Computed values

the study of a magnetic slab (r2SCAN) predicts that L21 Co2GaNb (face: (1 1 0)) has a theoretical surface E_g for one spin channel of a metallic magnet of 0.00 eV.